rhombohedral Ba₃Au₂ in R3̄
functional: r2SCAN
electronic DOS in a window of about ±0.4 eV centered on the Fermi energy: 0.846 states/eV per atom

rhombohedral SnPt₂Se₆ in R3̄, neutral antisite Sn on the Se sublattice (Sn_Se), 36-atom simulation cell
functional: r2SCAN
electronic DOS in a window of about ±0.4 eV centered on the Fermi energy: 0.199 states/eV per atom

hexagonal Cs₃Y₃N₂ in P6̄2m, O atom occupying a N lattice site (O_N), 1/6 substitution
functional: PBE
a-axis length: 6.969 Å
lattice parameter c: 7.437 Å
average distance from the dopant site to its 3 nearest neighbors: 2.294 Å
lattice volume change on a per-atom basis: -1.715 %

MoAlB MAB phase in Cmcm, (001) surface, 6.2 Å film
functional: r2SCAN
work function Φ: 4.42 eV

monoclinic WMoS₂Se₂ in Cm, nanosheet, 1-layer slab
functional: optB88-vdW
harmonic mean of the directional hole effective masses: 0.520 m0

monoclinic Co₄HfZrSi₄(010) surface in C2/m, 3.7 Å thin film
functional: PBEsol
work function Φ: 4.74 eV

Be3FeCoZn3 in P-4m2
functional: PBE
electronic DOS in a window of about ±0.4 eV centered on the Fermi energy: 0.483 states/eV per atom
spin polarisation of the electronic states near the Fermi level: -10.08 %
largest atomic spin magnetic moment: 1.754 μB

Hf₃TaS₃Se₅, nanosheet
functional: LDA
a-axis length: 3.553 Å
lattice parameter b: 12.32 Å
thickness between the outermost atoms: 3.271 Å

BaSi in Cmcm, (100) surface, 10.1 Å film
functional: PBE+D3
electronic DOS in a window of about ±0.2 eV centered on the Fermi energy: 0.719 states/eV per atom

monoclinic KSbS₂(001) surface in C2/c, 11.7 Å thin film
functional: PBE0@PBE
ionization potential: 5.53 eV

tetragonal NiPb₃P₄ in I4̄2m
functional: MACE-MPA-0 (machine-learned potential)
min. optical phonon freq. at Γ (imag. as negative): 41.49 cm-1

O1-nickel dioxide in P3̄m1, nanosheet, 3L
functional: rev-vdW-DF2
calculated Eg^dir: 1.154 eV

monoclinic CSi₄(110) surface in C2/m, 4.8 Å thin film
functional: LDA
remark: doubtful
electronic DOS in a window of about ±0.2 eV centered on the Fermi energy: 0.194 states/eV per atom

Pt2S3Te in P3m1, neutral Pt interstitial, 24-atom cell, from the pure elements
functional: PBE+D3(BJ)
defect formation energy: 2.19 eV

monoclinic Ag₃In₂BiO₆(010) surface in C2/m, 15.3 Å thin film
functional: vdW-DF-cx
calculated Eg^dir: 1.651 eV

TiTaMo2Si8 in C222, neutral Mo vacancy, 24-atom cell, from the pure elements
functional: MACE-MPA-0 (machine-learned potential)
defect formation energy: 3.18 eV

cubic CoNi₃Si₈ in Pm3̄m, neutral Ni-site vacancy (V_Ni), 24-atom simulation cell
functional: PBEsol
mean outward displacement of first-shell atoms from the defect site: -0.055 Å
greatest distance moved by any host atom: 0.217 Å

CuAu-ordered AlGaN₂ in P4̄m2, Ge atom occupying a N lattice site (Ge_N), 1/16 substitution
functional: PW91
total spin magnetic moment of the cell: 1 μB
largest atomic spin magnetic moment: 0.149 μB

In4AlP3As2 in Cm
functional: PET-MAD-S 1.6 (machine-learned potential)
cell volume per atom: 25.7 Å3/atom

Al₈Te₄SeS₃, nanosheet
functional: r2SCAN
remark: doubtful
ionization potential: 5.31 eV

tetragonal CaPd₂Ge₂ in I4/mmm, Hf atom occupying a Ca lattice site (Hf_Ca), 1/5 substitution
functional: PET-OMAD-S (machine-learned potential)
substitutional energy: 1.31 eV

BC8 carbon(001) surface, hydrogen-terminated film, 4.5 Å thick
functional: r2SCAN
ionization potential: 4.04 eV

hexagonal TiMoN₂ in P6̄m2, W atom occupying a Ti lattice site (W_Ti), 1/9 substitution
functional: PBEsol
substitutional energy: 3.08 eV

rhombohedral Ru₃HgC in R3̄m
functional: PBEsol
remark: doubtful
electronic DOS in a window of about ±0.4 eV centered on the Fermi energy: 1.155 states/eV per atom